Calculations on NiPtMo₂ (Pmm2) with RPA@r²SCAN yield an enthalpy of formation of -0.18 eV atom⁻¹.
Calculations on V3S2 (I4/mmm) (at 3 GPa) with rVV10 yield a lowest ω_opt(Γ) (< 0 if imaginary) of 88.58 cm⁻¹.
Calculations on Li2TiN2 (P-3m1) (-1.2% uniaxial strain along [1-100]) with LDA+U yield a low-frequency dielectric constant of 43.4.
With rMS-RPBEl, we obtain for IrGe (P2₁3) an electronic density of states near the Fermi level (within about 0.2 eV) of 0.168 states/eV per atom.
With r²SCAN+D3(BJ)-ATM, we obtain for Hg₂CdMgSe₄ (Pm) a volume per atom of 28.2 Å^3/atom.
Calculations on NiMn₅ (P6̄2m) with DFT (LDA) yield an electronic density of states near the Fermi level (within about 0.2 eV) of 1.279 states/eV per atom.
Calculations on Mo₅Hf (P4/mmm) with DFT-HSE06 yield a K0 of 241 GPa.
Calculations on AuAsCO (P2₁/m) (on the lattice of AgAsCO) with rVV10 (remark: without LO-TO splitting) yield an ω_max(Γ) of 1899 cm⁻¹.